Computed values

- AgCu (C2/m), (001) surface, 12.9 Å film: vdW-DF-C09 (remark: doubtful: it includes the strain energy of another functional's geometry) surface energy 1.64 J/m2
- monoclinic Ta3Ge4Si2 (C2), (001) face, 20.0 Å slab: optB88-vdW (remark: doubtful: it includes the strain energy of another functional's geometry) surface energy 1.99 J/m2
- monoclinic ordered AlP0.75As0.25 (Cm), (010) face, 5.9 Å slab: PET-OMat-S (machine-learned potential) surface energy 0.87 J/m2
- rhombohedral HgSnCO (R3m), (11-20) face, 14.5 Å slab: r2SCAN (remark: doubtful: it includes the strain energy of another functional's geometry) surface energy 1.15 J/m2
- C11b FeAl2, (110) face, 8.4 Å slab: PET-OMat-S (machine-learned potential) surface energy 1.71 J/m2
- In2AlSb2As (Imm2), (010) surface, 19.9 Å film: PBE (remark: doubtful: it includes the strain energy of another functional's geometry) surface energy 0.40 J/m2
- zinc-blende ZnSe (F-43m), (110) surface, 16.2 Å film: Stillinger-Weber (force field) surface energy 0.95 J/m2 [measured: surface energy 0.6 J/m² ((110) face, fracture energy, fracture experiments)]
- hexagonal Mo3InSe3 (P63/m), (10-10) face, 15.2 Å slab: PBE (remark: doubtful: it includes the strain energy of another functional's geometry) surface energy 0.01 J/m2
- orthorhombic ordered W0.5Mo0.5N (Imm2), (100) face, 4.3 Å slab: rev-vdW-DF2 (remark: doubtful: it includes the strain energy of another functional's geometry) surface energy 2.41 J/m2
- In3P2As (P3m1), (11-20) surface, 4.3 Å film: r2SCAN+D3(BJ) (remark: doubtful: it includes the strain energy of another functional's geometry) surface energy 0.65 J/m2
- trigonal SrCd2As2 (P-3m1), (10-11) face, 3.4 Å slab: PBEsol surface energy 0.53 J/m2
- PtCoO2 delafossite, (11-20) face, 7.0 Å slab: PBE (remark: doubtful: it includes the strain energy of another functional's geometry) surface energy 1.57 J/m2
- Ga4As3Sb (Cm), (010) surface, 4.1 Å film: SevenNet-l3i5 (machine-learned potential) surface energy 0.39 J/m2
- Heusler Co2FeGe, (110) face, 8.0 Å slab: LDA (remark: doubtful: it includes the strain energy of another functional's geometry) surface energy 2.19 J/m2
- HfO2 (P42/nmc), (100) surface, 10.8 Å film: rev-vdW-DF2 (remark: doubtful: it includes the strain energy of another functional's geometry) surface energy 1.37 J/m2
- monoclinic Th3B2C3 (P2/m), (110) face, 7.8 Å slab: r2SCAN (remark: doubtful: it includes the strain energy of another functional's geometry) surface energy 1.15 J/m2
- orthorhombic Co3Cu2 (Immm), (001) face, 19.0 Å slab: vdW-DF-cx (remark: doubtful: it includes the strain energy of another functional's geometry) surface energy 2.57 J/m2
- cubic V4GaS8, (001) face, 14.4 Å slab: PBEsol surface energy 0.38 J/m2
- orthorhombic W2Mo (Cmme), (110) face, 3.8 Å slab: LDA surface energy 3.63 J/m2
- Hf3C2N (I4/mmm), (110) surface, 6.9 Å film: PET-OMat-S (machine-learned potential) surface energy 1.57 J/m2
- orthorhombic LuRuB4 (Pbam), (010) face, 11.4 Å slab: MACE-MPA-0 (machine-learned potential) surface energy 2.65 J/m2
- rhombohedral GaAlO3 (R-3), (0001) face, 8.8 Å slab: PBE (remark: doubtful: it includes the strain energy of another functional's geometry) surface energy 1.09 J/m2
- orthorhombic Ni2CuSn (Ama2), (100) face, 4.2 Å slab: MACE-MPA-0 (machine-learned potential) surface energy 1.09 J/m2
- trigonal Au2CuSn3 (P-3m1), (10-10) face, 11.1 Å slab: PBEsol surface energy 0.80 J/m2